Task: estimate the HSE06+SOC result for the In0.1875Ga0.8125N/In0.0625Al0.9375N heterojunction, strained to Al0.0625Ga0.9375N (0001).
Answer: electron barrier from the first layer into the second 1.535 eV, calculated first layer's gap 2.398 eV and calculated second layer's gap 4.747 eV

Q: What does r2SCAN+rVV10 with HSE06 band edges give for the InSe(0001) [P-6m2]/monoclinic Gd3BiO3(20-1) heterojunction (remark: 4f levels left out)?
A: The valence offset (film less substrate) is -1.10 eV and the conduction offset (film less substrate) is -0.62 eV.

Q: What does r2SCAN+rVV10 give for the tetragonal InGaSb2(112) [zincblende (110)]/chalcopyrite AgInTe2(110) heterojunction, fit 2 (remark: not checked against measurements)?
A: The valence offset (film less substrate) is 0.38 eV and the conduction offset (film less substrate) is -0.15 eV.

Task: estimate the r2SCAN with HSE06 band edges result for TiOs on β-Ga2O3(001) (remark: this method failed its lab check).
Answer: electron barrier 0.11 eV and hole barrier 4.07 eV